Calculated properties

compound; space group; system; functional; remark; result
α-cristobalite SiO2(101) with 4.9 single silanols per nm²; -; band of the O-H stretch of weakly hydrogen-bonded OH bonded to Si (4 modes per cell) at the reacting site before the step O-MoOCl3* + H2O → O-MoOCl2(OH)* + HCl (earlier: MoOCl4 binds at O-H and loses Cl as HCl), 1.6 nm² cell; rev-vdW-DF2; -; mean length of the bonds involved in the stretch 0.975 angstrom
o-hafnium oxide; Pca2_1; Zr incorporated on the Hf sublattice (Zr(Hf)), overall spin moment 0 μB when the defect charge is 0, 1 μB when it is -1; HISS; "from an extrapolated curve; such values missed their lab check"; "ΔE_rel at q = -1, initial geometry q = 0 0.89 eV; Huang–Rhys factor in charge state -1, starting from the geometry of charge state 0 16"
ZrSiO4; I41/amd; P on Si's site, charge 0, spin 1/2, about Cs symmetry, nucleus: O with 1 Si at 1.63 Å and 2 Zr at 2.09 to 2.33 Å, 2.33 Å from the atom with the most spin; HSE06; this charge is never the stable one; "smallest-magnitude principal value of the ¹⁷O hyperfine tensor 0.09 MHz; intermediate-magnitude principal value of the ¹⁷O hyperfine tensor 1.98 MHz; oxygen-17 hyperfine interaction tensor eigenvalue farthest from zero 2.09 MHz; core contribution to the ¹⁷O Fermi contact term 0.01 MHz"
reaction Al(hfac)(CH3)2* → Al(CH3)2* + hfac* on Al/Cu-terminated η2-CuAl(001) (axes b < c < a); -; hfac: hexafluoroacetylacetonate; RPBE//rev-vdW-DF2; "the path may rise further; a lower path, on which other bonds change too, may exist; only an estimate, as no saddle converged"; "activation energy (E_a) relative to the adsorbed reactant state 1.15 eV; apparent activation barrier, referenced to the gas-phase reactant 0.46 eV"
GeSe2 with an amorphous structure; -; one CH4 molecule, at one supercell's bottleneck, with a closest H–Se contact of 2.56 Å and its centre 2.13 Å from the nearest atom of the empty host; r²SCAN+rVV10; "not checked against measurements; a learned potential made the glass"; "activation energy for permeation, from the gas phase to the top of the easiest path through the glass 0.84 eV; migration barrier from the lowest-energy site to the highest saddle point on the most favorable path through the glass 1.07 eV; permeation-barrier zero-point correction ΔE_ZPE 0.08 eV"
bare wurtzite ZnO(10-10); -; "I atom (in H2ISi; bonded to Si, and to Zn of the surface) of reacted SiH2I2 (split into H2ISi (on O and Zn) and I (on Zn)), coverage 0.75 per nm²"; r²SCAN ΔSCF on r²SCAN+rVV10 geometries; "its lab check passed, but had no case like this; other products may be lower"; I 3d5/2 binding energy (referenced to the vacuum level of the adsorbate-free surface, calibrated to one measured line) 625.83 eV
(01-12) InF3; -; ligand transfer F* + SiHCl(CH3)2 → Cl* + SiHF(CH3)2, which hands Cl to a top In atom (originally bonded to 6 F), 1.17 nm² surface cell; RPBE//r²SCAN+rVV10; "r2SCAN+rVV10 missed its lab check on barriers; a more strongly bound state lies off this path"; effective activation energy E_a,eff (largest uphill climb from any state to a later one, desorption included) 0.57 eV
Ru segregated at the Σ9 (221)[1-10] symmetric tilt grain boundary in fcc Ir; -; Γ = 1/0.89 atoms/nm²; RPBE; only its sign in r2SCAN was checked against measurements; solute-induced change in the work of separation per solute atom in the Rice-Wang model, lowest-energy site on either fracture surface (negative = embrittling) -0.07 eV
inward diffusion of O at the Al-terminated (110) surface of the γ phase of TiAl; -; indices of the four-atom cell, the most weakly bound atom of an adsorbed layer of 10.2 O atoms/nm² (7 per cell), with the others left on the surface, from its most stable site up to 2.15 Å deep to that 2.15 to 5 Å deep; BEEF-vdW on rescaled rev-vdW-DF2 geometries; "not checked against measurements; metastable, as a structure with another adatom moved lies lower"; overall activation energy (no ZPE) 1.42 eV
adsorbed Al(CH3)3 on Al/Ru-terminated RuAl(110); -; -; rev-vdW-DF2; this method missed its lab check; "ΔE_ads (negative for stable adsorption) -1.85 eV; formation energy relative to Al(s), CH4(g) and H2(g) 0.16 eV"
(110) surface of germanium with every outermost atom terminated by a single hydrogen atom; -; etch step (*Ge)(*GeH)2Ge• + CH3F(g) → (*Ge)(*GeH)2GeF + CH3(g) (the dangling bond taking F from CH3F), 1.36 nm² surface cell; transition-state theory on rev-vdW-DF2//r²SCAN+rVV10; "r2SCAN+rVV10 missed its lab check on barriers; semilocal DFT tends to lower or remove radicals' barriers"; "base-10 logarithm of the reaction rate in s⁻¹ per unoccupied site, starting from the gaseous reactant at 1 Torr and 25 °C -8.1; base-10 logarithm of the reaction rate in s⁻¹ per unoccupied site, starting from the gaseous reactant at 1 Torr and 250 °C -2.9; base-10 logarithm of the reaction rate in s⁻¹ per unoccupied site, starting from the gaseous reactant at 1 Torr and 600 °C 0.1; log₁₀ of the surface reaction rate constant k (s⁻¹) from the adsorbed state at 25 °C -1.4; log₁₀ of the surface reaction rate constant k (s⁻¹) from the adsorbed state at 250 °C 4.5"
a-InGaO (In:Ga = 1:5); -; "H atom (of a hydroxyl; nearest O at 0.998 and 1.68 Å; its O has Ga at 1.99 Å (which has 5 O), Ga at 1.99 Å (4 O), Ga at 2.03 Å (5 O)) at an O vacancy with two H 4.2 and 7.2 Å away (charge +2; as one H on metal and a hydroxyl; the missing O was bonded to 3 Ga; the metals nearest to the vacant site are Ga at 1.9 Å, Ga at 2.2 Å, Ga at 2.3 Å, Ga at 3.0 Å and Ga at 3.0 Å)"; LAK on r²SCAN geometries; "such values missed their lab check, which had only other elements; a learned potential made the glass"; "electric quadrupole coupling constant C_Q of the ²H nucleus 0.188 MHz; quadrupolar asymmetry parameter η_Q 0.15"